Simulation summary

Q: What does DFT (r2SCAN) give for ordered NiSi$_{0.25}$Ge$_{0.75}$ (#6) (sheared by +2.4% between the [001] and [010] axes)?
A: The ⟨d$_{NN}$⟩ is 2.310 angstrom, the minimum first-shell distance around Ge is 2.319 angstrom and the longest Ge bond length in the first coordination shell is 2.835 angstrom.